compound & symmetry & case & method & largest shift of a host atom [Å] \\
\hline
rock-salt SnSe & Fm-3m & neutral Cu interstitial, 32-atom cell & PBEsol & 0.244 \\
2H-SiC & - & neutral native C interstitial (Cᵢ), 36-atom simulation cell & PBEsol & 0.633 \\
hexagonal Na₂NBr & No. 187 & neutral He interstitial defect (Heᵢ), 32-atom simulation cell & PBEsol & 0.047 \\
orthorhombic Mg₂SiO₄ & No. 55 & neutral native Mg interstitial (Mgᵢ), 28-atom simulation cell & PBEsol & 0.835 \\
beta-Li₃PO₄ & - & neutral O vacancy (VO) (site 1 of 3), 32-atom simulation cell & PBE & 0.169 \\
trigonal AlGaNAs & No. 156 & neutral Al vacancy (VAl) (next to 1 N), 32-atom simulation cell & PBEsol & 0.397 \\
BiSbSeTe2 & Cm & neutral Bi interstitial, 30-atom cell & PBE+D3(BJ) & 3.576 \\
hcp Cu & - & neutral native Cu interstitial (Cuᵢ), 36-atom simulation cell & PBE & 1.230 \\
SrGa2Se4 & Cccm & neutral Ar interstitial, 28-atom cell & r²SCAN & 0.088 \\
rhombohedral GaAl₂ScO₆ & No. 146 & neutral H interstitial defect (Hᵢ), 40-atom simulation cell & r²SCAN & 0.370 \\
trigonal MoWSeTe₃ & No. 156 & neutral O interstitial defect (Oᵢ), 24-atom simulation cell & rev-vdW-DF2 & 0.577 \\
orthorhombic ordered Sc₀.₅In₀.₅N & No. 31 & neutral Li interstitial defect (Liᵢ), 32-atom simulation cell & r²SCAN & 0.126 \\